{"compound": "gas-phase reaction GeF4(OH2) → GeF4 + H2O", "method": "a collision-limit estimate on PBE0-D3(BJ)", "remark": "not checked against measurements; at the collision or kT/h limit", "common logarithm of an upper bound on the high-pressure-limit rate constant in s⁻¹ at 200 °C": 13.0, "common logarithm of an upper bound on the high-pressure-limit rate constant in s⁻¹ at 300 °C": 13.1}
{"compound": "GaP (gallium(III) phosphide)", "system": "H_i-Si_Ga complex, energetically preferred configuration in each charge state", "method": "DFT-HSE06", "remark": "the pair may not be bound; not checked against measurements", "relaxation volume of the defect with charge +2, electron chemical potential at the VBM [Å³]": 9.5, "relaxation volume for q = +2, EF at the CBM [Å³]": 3.2, "min. slope of formation energy vs. (001) biaxial tensile strain across orientational variants of the defect, q = +2, EF = VBM [meV/%]": -79, "upper bound over defect orientations of the formation energy change per unit tensile biaxial strain in the (001) plane, charge +2, Fermi level at VBM [meV/%]": -50, "strain derivative of the defect formation energy for uniaxial stress along [110] (tensile strain positive), charge state +2, EF at the VBM, minimum over defect orientations [meV/%]": -64, "maximum strain derivative of the defect formation energy over orientations, uniaxial tension along [110], charge state +2, Fermi level at the VBM [meV/%]": -12}
{"compound": "gas-phase reaction AsH2(iPr) → AsH + C3H8", "method": "ωB97M-V", "remark": "not checked against measurements; the products need a change of spin", "ΔH‡_298K for a single step [kJ mol⁻¹]": 197.8, "Δ‡G (one step, 298 K, 1 bar) [kJ mol⁻¹]": 199, "Δ‡G (one step, 500 K, 1 bar) [kJ mol⁻¹]": 200, "Δ‡G (one step, 700 K, 1 bar) [kJ mol⁻¹]": 201, "molar entropy of activation for one step at 298 K and 1 bar [J/(mol K)]": -3}
{"compound": "reaction Al(acac)I2* → Al(acac)I* + I* on Al-terminated θ-CuAl2(001)", "system": "acac: acetylacetonate", "method": "harmonic transition-state theory on optB88-vdW//rev-vdW-DF2", "remark": "the same calculation in rev-vdW-DF2 missed its lab check on barriers; the surface itself rearranges", "log10(k_rev/s⁻¹) at 300 °C, per site at unit coverages": 9.7}
{"compound": "the aqueous half-reaction [FeCl4]⁻ + e⁻ ⇌ [FeCl4]²⁻", "method": "LC-ωPBE-D3(BJ)/SMD//B3LYP-D4 with no outer waters and a literature proton hydration energy", "remark": "the same calculation in ωB97M-V/SMD missed its lab check; the method's mean absolute error on like measurements is 0.44 V", "standard-state reduction potential referenced to SHE [V]": 0.61}
{"compound": "GaN (gallium(III) nitride)", "system": "V_N-As_N complex, charge 0, spin 1/2, about Cs symmetry, nucleus: Ga with 3 N at 1.94 to 1.99 Å, with the most spin, mean of 2 alike", "method": "r2SCAN on HSE06 geometries", "nuclear quadrupole coupling constant (NQCC) of gallium-69 [MHz]": 26.5, "atomic spin population (Voronoi partitioning) [electrons]": 0.165}
{"compound": "aqueous reaction H2O + H6O5Si3 (SMILES O[Si]1(O)O[SiH2]O[SiH2]O1) → Si(OH)3(OSiH2OSiH2OH)", "system": "undissociated solutes at 1 mol L⁻¹ in pure water, no explicit solvent molecules", "method": "LC-ωPBE-D3(BJ)/SMD//B3LYP-D4", "remark": "checked against only a few measurements", "ΔG of reaction (25 °C) [kJ mol⁻¹]": 15.4}
{"compound": "gaseous SeCl2", "system": "name: selenium dichloride", "method": "ωB97M-V without VV10//ωB97X-D3(BJ)", "permanent dipole moment (PDM) [D]": 1.15}
{"compound": "elementary step cyclo[CCH2CH2CH(O)CHCH2CH2CH]* → cyclo[CCH(O)CH2CH2CCHCH2CH2]* + H* on the Rh(111) surface", "method": "optB88-vdW//rev-vdW-DF2", "remark": "the same calculation in rev-vdW-DF2 missed its lab check", "Ea from the adsorbed reactant [eV]": 0.23}
{"compound": "amorphous Al2O3 with 7.2 OH per nm²", "system": "reaction Mo(MeCp)(CO)2(NO) → Mo(MeCp)(CO)(NO)* + CO (Mo(MeCp)(CO)2(NO) = dicarbonyl(methylcyclopentadienyl)(nitrosyl)molybdenum), 1.11 nm² cell, gas at 10 Pa", "method": "transition-state theory on ωB97M-V//r2SCAN+rVV10", "remark": "r2SCAN+rVV10 missed its lab check on sticking probabilities; one patch of a glass that a learned potential made; the slab has a lower form", "log10 of the net rate per site in s⁻¹ at 150 °C, ignoring competing reactions": -1.3, "log10 of the net rate per site in s⁻¹ at 250 °C, ignoring competing reactions": -1.5, "log10 of the net rate per site in s⁻¹ at 350 °C, ignoring competing reactions": -1.7, "log10 of the net rate per site in s⁻¹ at 450 °C, ignoring competing reactions": -1.8}
{"compound": "*CH3C(O)CC(CH)O + *O → *CH2C(O)CC(CH)O + *OH on Ir(211)", "method": "RPBE//rev-vdW-DF2", "remark": "not checked against measurements", "reaction energy for separately adsorbed reactants and products [eV]": -0.13}
{"compound": "a free-standing (100) film of 6 cation layers cut from β (C2/m) Ga2O3", "system": "indexed on a 12.2 × 3.0 × 5.8 Å cell, in-plane lattice relaxed, with areas as cut, bare", "method": "r2SCAN on r2SCAN+rVV10 geometries", "remark": "not checked against measurements", "E_surf (mean of both faces) [J m⁻²]": 0.65, "energy relative to the bulk β (C2/m) phase [meV per cation]": 120.3, "absolute vacuum-level difference between the two surfaces [eV]": 0.00}
{"compound": "beta-trisilicon tetranitride", "system": "Fe_Si center", "method": "DD-RSH-CAM", "nearest-neighbor Fe-N distance (charge state -1) [Å]": 1.90, "Fe off-site displacement, q = -1 [Å]": 0.05, "nearest-neighbor Fe-N distance (charge state -2) [Å]": 1.96, "Fe off-site displacement, q = -2 [Å]": 0.09}
{"compound": "amorphous InGaZnO4 with a low mass density of 5.24 g cm⁻³", "system": "Ga atom (bonded to 4 O at 1.80 to 1.96 Å), defect-free, melt-quenched sample 6", "method": "DFT-r2SCAN", "remark": "such values missed their lab check; a learned potential made the glass", "⁷¹Ga quadrupole coupling C_Q (eQV_zz/h) [MHz]": -24.9, "quadrupolar asymmetry parameter ηQ": 0.79}
{"compound": "gas-phase reaction Si(CF3)(OMe)3 → Si(CF3)(OMe)2 + OMe", "method": "ωB97M(2)//PBE0-D3(BJ)", "remark": "not checked against measurements", "bond strength as the dissociation enthalpy at T = 298 K [kJ mol⁻¹]": 517.3}
{"compound": "O-site vacancy in amorphous quaternary In–Ga–Zn–O, In:Ga:Zn = 1:2:1", "method": "DFT-r2SCAN", "remark": "a learned potential made the glass; not checked against measurements", "site-to-site spread (SD) of the lowest single-jump vacancy barrier, q = +2 [eV]": 0.36}
{"compound": "Ag at the Σ11 (113)[1-10] symmetric tilt grain boundary in fcc Cu", "system": "substituting for Cu, 1.18 solute atoms per nm²", "method": "PBEsol + Landauer transport", "remark": "the same calculation in r2SCAN missed its lab check on pure metals' clean boundaries; may not be converged", "segregation-induced change in GB specific resistance [fΩ m²]": 0.0032, "ASR (area-specific resistance) [fΩ m²]": 0.0683, "1 − T̄ (T̄ = mean electron transmission probability) [%]": 7.21, "specific Landauer conductance (per unit area) [×10¹⁵ S/m²]": 1.054}
{"compound": "gas-phase EI fragmentation pathway SiH4 + e⁻ → SiH3 + H⁺ + 2e⁻", "method": "PBE0-D3(BJ)//ωB97X-D3(BJ)", "remark": "not checked against measurements", "thermochemical threshold at 0 K [eV]": 17.34}
{"compound": "N2 adsorbed on Co/Si-terminated CoSi(100) precovered with 15.4 Si per nm²", "system": "1.17 nm² cell", "method": "optB88-vdW//rev-vdW-DF2", "remark": "the same calculation in rev-vdW-DF2 missed its lab check on clean surfaces", "E_ads (negative if bound) [eV]": -0.17}
{"compound": "non-crystalline In–Ga–Zn oxide with [In]:[Ga]:[Zn] = 4:2:3", "system": "O atom (bonded to 4 In at 2.10 to 2.46 Å), defect-free, melt-quenched sample 2", "method": "r2SCAN with semicore states", "remark": "such values missed their lab check; a learned potential made the glass", "¹⁷O NMR quadrupolar coupling parameter C_Q [MHz]": 3.28}
{"compound": "isolated Ru atom adsorbed at the B-type ledge of Co(0001) (triangular microfacet geometry)", "method": "RPBE", "distance to the nearest Co atom at the step's foot [Å]": 2.44, "QTAIM charge at the foot of the step [e]": -0.19, "absolute Hirshfeld spin moment at the foot of the step [μ_B]": 1.85}
{"compound": "the gas-phase dissociative ionization e⁻ + FeBr(CO)2 → Fe(CO)2 + Br⁺ + 2 e⁻", "method": "ωB97M-V//ωB97X-D3(BJ)", "remark": "not checked against measurements; the double hybrid and the other functionals disagree; a ground state's spin is unsure", "thermochemical threshold at 0 K [eV]": 15.37}
{"compound": "Hf2Si (dihafnium silicide)", "space_group": "No. 140", "system": "Hf-rich by 0.2 at.%", "method": "PBEsol + dilute-defect thermodynamics", "remark": "the same calculation in r2SCAN missed its lab check on diffusion in compounds; a lower path may exist", "apparent activation energy for diffusion parallel to c by the Hf interstitial mechanism at 300 °C, formation and migration energies combined [eV]": 6.55}
{"compound": "diamond-cubic Ge", "space_group": "Fd-3m", "system": "H on Ge's site", "method": "DD-RSH-CAM", "remark": "a charge may not be stable; this method missed its lab check", "lower limit of the stable charge states [e]": -3}